At the DFT-r2SCAN level, Si at the Σ3 (110) twist grain boundary in bcc Mo (one solute atom per 0.84 nm²) (remark: this method missed its lab check) shows a segregation energy at the most stable site, relative to a substitutional site in bulk Mo (negative = favorable segregation) of -0.13 eV.